When a surface N atom (bonded to 2 Si, and to O of the adsorbate; 0.3 Å above the adsorbate-free surface's top heavy atom) beside reacted O3 (split into OH (with H from the slab, on Si), O (on Si) and O (on N)) on β-Si3N4(0001) with 6.0 Si-H and 6.0 NH per nm² (coverage = 0.67/nm2) is calculated with r2SCAN ΔSCF on r2SCAN+rVV10 geometries (remark: its lab check passed, but had no case like this; other products may be lower), the initial-state part of BE(N 1s) − BE(substrate N 1s) is 3.06 eV.
We ran RPBE on Cr migration by the vacancy mechanism in theta-TaN (space group P-6m2) (path: the lowest for long-range travel within one plane, on Ta's site, paired with a vacancy of Ta) (remark: not checked against measurements) and found that its lowest principal value of the migration dipole tensor, P_saddle − ⟨P_ground⟩ with the ground state averaged over its orientations (positive when it dilates the lattice) is -1.2 eV, its second-largest eigenvalue of the migration dipole tensor P_sad − ⟨P_gs⟩, ground state averaged over its orientations, positive sign for dilation is 5.5 eV and its largest eigenvalue of ΔP_ij = P_ij(saddle) − ⟨P_ij(ground state)⟩ averaged over orientations (positive for lattice expansion) is 16.0 eV.
When one Cl2 molecule in amorphous TiSi2O6 (at one cell's lowest site, centred 3.08 Å from the nearest atom of the undisturbed glass, closest contact Cl to Ti 2.97 Å) is calculated with rev-vdW-DF2 on r2SCAN+rVV10 geometries (remark: not checked against measurements; a learned potential made the glass; for the intact gas, which may also react with the glass), the E_sol (vs. free gas, < 0 if bound) is -0.62 eV.
We ran transition-state theory on r2SCAN+rVV10 on the etch step (*O)3Si(OSi(CH3)3) + H2O(g) → (*O)2Si(OH)(OSi(CH3)3) + *OH (H2O breaking the Si-O back bond) on amorphous SiO2 surface with OSiMe3 and OH coverages of 2.1 and 2.1 nm⁻², respectively (reaction site: Si, initial bonds to O: 1.59, 1.61, 1.65 and 1.65 Å, bond broken: 1.65 Å, cell area: 1.45 nm²) (remark: this method missed its lab check on barriers; one patch of a glass that a learned potential made; one site of one small amorphous model) and found that its log₁₀ of the barrier-crossing rate (s⁻¹ per free site) from the gas phase at 25 °C and 1 Torr is -12.3, its log₁₀ of the barrier-crossing rate (s⁻¹ per free site) from the gas phase at 250 °C and 1 Torr is -6.4, its log₁₀ of the barrier-crossing rate (s⁻¹ per free site) from the gas phase at 600 °C and 1 Torr is -3.2, its base-10 logarithm of the first-order rate constant in s⁻¹ for reaction of the adsorbed reactant at 25 °C is -7.9, its base-10 logarithm of the first-order rate constant in s⁻¹ for reaction of the adsorbed reactant at 250 °C is 0.2 and its base-10 logarithm of the first-order rate constant in s⁻¹ for reaction of the adsorbed reactant at 600 °C is 4.3.
We ran PBE0-D3(BJ) on r2SCAN+rVV10 geometries on the reaction Ga-O + NH3 → Ga-NH2 + H-O of one molecule with one Ga-O bond in non-crystalline Ga2O3 (one scissile bond of 1.78 Å selected for a low-lying transition state, with 4 O around the target Ga and 2 Ga around the leaving O, whose other bond is at 140° to it) (remark: barely checked against measurements; a learned potential made the glass; other bonds change too; probably about 0.2 eV too low, to judge by coupled cluster on molecules; the search is unsure in glasses with a metal; the attacked bond doesn't fully break) and found that its transition-state energy relative to the gas-phase molecule and pristine glass is 0.29 eV and its energy barrier relative to the most stable pre-reaction complex at the bond is 0.42 eV.
We ran PBEsol ΔSCF on r2SCAN geometries on the Hf_Y–Si_Y pair in cubic yttrium oxide (charge 0, on the Y site with 6 O at 2.25 to 2.33 Å, atom: Hf with 6 O at 2.03 to 2.23 Å, part of the defect) (remark: such values missed their lab check, which had only other elements; the frozen core may make Hf's shifts 10 to 20% too large) and found that its Hf 4f core-level shift with respect to Hf_Y in the +1 charge state is -0.57 eV.
When Cu_Si in sinoite (disilicon dinitride oxide) (overall spin moment 2 μB when the defect charge is -1, 1 μB when it is -2) is calculated with HISS (remark: such values missed their lab check), the vertical PL energy, conduction band electron captured by the defect at q = -1 is 3.84 eV, the vertical optical ionization energy, electron to the conduction band, initial charge state -2 is 5.35 eV, the E_em for hole capture at q = -2 (vertical, if radiative) is 2.08 eV and the vertical valence-band-to-defect transition energy, initial charge -1 is 3.59 eV.
When the ligand transfer F* + B(NMe2)3 → NMe2* + BF(NMe2)2, which hands NMe2 to a top Zn atom (originally bonded to 4 F and 1 O) on fluorinated wurtzite ZnO(10-10) with 11.9 F/nm² (1.34 nm² slab cell) is calculated with r2SCAN+rVV10 (remark: not checked against measurements; its electronic state is in doubt; the surface is metastable, as it has a lower form), the reactant adsorption energy before reaction (negative means binding) is -0.94 eV.
When an O atom (bonded to 2 Ga and 1 Zn; 3.55 Å from the defect) at an O vacancy holding one H (charge -1; as H on metal; the missing O was bonded to 1 In, 1 Ga and 2 Zn; nearest metals Zn at 1.5 Å, Ga at 1.7 Å, Zn at 2.0 Å, In at 2.6 Å and Ga at 3.5 Å) in a-InGaZnO (In:Ga:Zn = 1:3:6) is calculated with LAK on r2SCAN geometries (remark: such values missed their lab check; a learned potential made the glass; metals trap two of the electrons, and in HSE06 such forms are almost never as stable as charge +1), the electric quadrupole coupling constant C_Q of the O-17 nucleus is 4.54 MHz.
When the Σ7 (41-50)[0001] symmetric tilt grain boundary in hcp Zr is calculated with LAK + Landauer transport (remark: the same calculation in r2SCAN missed its lab check; may include another fault beside the boundary; a lower structure may exist; may depend on the cell's size; the boundary changed form in its last relaxation), the ASR (area-specific resistance) is 3.06 fΩ m², the mean electron reflectance is 58.9 % and the ballistic Landauer conductance per unit area is 0.1925 ×10¹⁵ S/m².
We ran optB86b-vdW on r2SCAN geometries on interstitial Ti (Ti_i) diffusion in Nb4N3 (space group I4/mmm, tetragonal) (remark: not checked against measurements) and found that its E_m in the (001) plane is 2.01 eV, its barrier to long-range 3D migration is 3.26 eV and its solution energy at the highest saddle point, relative to bulk Ti is 7.33 eV.
When the ligand transfer Cl* + Sn(acac)2 → acac* + SnCl(acac), which hands acac to a top Cu atom (originally bonded to 3 Cl) on CuCl(110) (1.60 nm² cell) is calculated with r2SCAN+rVV10 (remark: the whole slab distorted, so it may not be the real surface), the ZPVE correction to the adsorption energy before reaction is 0.02 eV.
We ran PBEsol on a single Co adatom on one layer of pseudomorphic Ru on Ta(110) (remark: it's partly embedded in the top layer; functionals disagree on its spin; the clean slab's structure differs between functionals; the added element's arrangement is assumed) and found that its energy change upon incorporation by exchange with a surface atom is 0.396 eV.
We ran PBE0-D3(BJ)//ωB97X-D3(BJ) on the gas-phase addition MoOCl3 + Si2H6 → Mo(SiH3O)(SiH3)Cl3 (remark: not checked against measurements) and found that its enthalpy of reaction at 298 K is -54.2 kJ mol⁻¹.
We ran rev-vdW-DF2//r2SCAN+rVV10 on the reaction Zr(tfac)3* + Htfac(g) → Zr(tfac)4* + H* (on O) (tfac = trifluoroacetylacetonate) at a top Zr atom (originally bonded to 6 O) on bare monoclinic ZrO2(-111) (1.33 nm² cell) (remark: not checked against measurements; a state may be metastable; crowded by its periodic images) and found that its ΔE_uptake of the ligand is -1.41 eV.
We ran DD-PBE0 + transition-state theory with r2SCAN prefactors on interstitial H in amorphous In-Hf-Zn oxide (In:Hf:Zn = 3:1:2) (145-atom sample no. 5) (remark: a learned potential made the glass; the activation energy is too high, to judge by measurements on In-Ga-Zn oxides) and found that its E_a of defect diffusion in charge state +1, 100–400 °C is 1.24 eV and its log10 D_0 (cm²/s), q = +1, 100–400 °C is -1.8.
When a surface Ru atom (bonded to 6 Al and 4 Ru, and to O of the adsorbate; level with the adsorbate-free surface's top heavy atom) beside intact adsorbed phenol on bare RuAl (110) substrate (coverage = 1.00/nm2) is calculated with PBEsol ΔSCF on r2SCAN+rVV10 geometries (remark: its lab check passed, but had no case like this; its calibration, in a metal, may not carry over), the Ru 3d5/2 binding energy (referenced to the Fermi level, calibrated to one measured line) is 278.63 eV.
We ran r2SCAN ΔSCF on r2SCAN+rVV10 geometries on an F atom (in F4W; bonded to W, and to Al of the surface; one of 3 alike) of the adsorbed product of the step WF5* → WF4* + F* (earlier: WF6 dissociates at its bond to F) on bare (111)-oriented aluminum surface (coverage = 0.91/nm2) (remark: not checked against measurements; not fully relaxed in its magnetic state; may be in another magnetic state; the product may have lower forms) and found that its F 1s BE shift (after adding the work function of the surface without adsorbates, reference: F attached to W in WF6 vapor) is -3.89 eV, its F 1s BE shift, initial-state part (adsorbate-free surface WF added, reference: F bonded to W in gas-phase WF6) is -0.79 eV and its F 1s BE shift due to final-state effects, referenced to F bound to W in WF6 vapor (WF of the adsorbate-free surface added to the BE) is -3.10 eV.
When W substituting for Ni at the Σ5 (210)[001] symmetric tilt grain boundary in fluorite NiSi2 (substituting for Ni 1.6 Å from the boundary plane, one solute atom per 1.30 nm²) is calculated with r2SCAN (remark: not checked against measurements), the ΔE_seg from a substitutional site in bulk NiSi2 (negative = attractive) is 0.12 eV.
We ran ωB97X-D3(BJ) on the transition state of the gas-phase silylation Mo((CH3)3CN)2Cl2 + SiH4 → Mo((CH3)3CN)2(SiH3)Cl + HCl (on the singlet potential energy surface) and found that its imag. freq. (abs. value) is 502 cm^-1, its Mo···H separation in the additional bonding contact between the reactants is 1.99 angstrom, its Mo-H MBO (additional reactant–reactant bond) is 0.20 and its net Hirshfeld charge on the first reactant moiety is 0.02 e.
When one impact of a neutral 15 eV Ar atom on p(2×2) asymmetric-dimer model of clean Ge(100) (0° incidence, line of flight 1.00 Å from Ge located 1.6 Å under the top and 1.57 Å from Ge located 3.0 Å under the top, surface temperature 0 K, depths relative to the host's highest atom, below positive) is calculated with r2SCAN molecular dynamics (remark: one trajectory, not a mean), the depth of the projectile at t = 44 fs is 0.51 angstrom, the depth of the projectile at t = 56.1 fs is 0.82 angstrom, the depth of the projectile at t = 79.5 fs is 0.99 angstrom, the depth of the projectile at t = 135.7 fs is 0.41 angstrom, the depth of the projectile at t = 180.7 fs is -0.99 angstrom and the depth of the projectile at t = 210.6 fs is -2.07 angstrom.
We ran rev-vdW-DF2 on the transition state for diffusion of F into the Al-terminated NiAl(100) surface (the most weakly bound atom of an adsorbed layer of 10.6 F atoms/nm² (7 per cell), with the others left on the surface, between its most stable site on the surface and that up to 2.15 Å deep) (remark: rough, as the saddle is mainly a motion of other atoms; the saddle leads to a state with a displaced host atom) and found that its lower frequency of the two F modes orthogonal to the reaction coordinate in a rigid host is 226 cm^-1 and its higher of the two F vibrational frequencies perpendicular to the path (host atoms fixed) is 475 cm^-1.
We ran ωB97M-V/SMD//B3LYP-D4 on the intermediate in the aqueous cleavage of the Ge-O bond of Ge(GeH3)3-OGeH3 (a cluster model of germanium's native oxide) by HF2⁻ (3 further explicit waters, etchant at 1 mol/L, associative path; at this point: adduct) and found that its WBI of the Ge–O bond to the leaving group is 0.53, its partial charge on the central Ge from IAO population analysis is 0.43 e, its intrinsic atomic orbital (IAO) charge of the departing oxygen is -0.86 e and its Wiberg bond order of the new Ge–F bond is 0.16.
We ran a mean-field microkinetic model on rev-vdW-DF2 (worse than guessing on published processes) on thermal ALD of TiN on N/Ti-terminated TiN(100) from Ti(N(CH3)2)2Cl2, then N2H4 (doses: 10 Pa for 2 s then 100 Pa for 10 s, with 5 s purges) (remark: this model missed its lab check; the model lacks some of a nitride's states, so a lack of growth may be false; growth from the precursor alone may be false; the model has no sink for the precursor's carbon, so any that stays limits growth; no growth of TiN; that may be false, as this functional puts deposition too far uphill) and found that its net N GPC at 400 °C is 0.048 atoms/nm² and its net Ti GPC at 400 °C is 0.048 atoms/nm².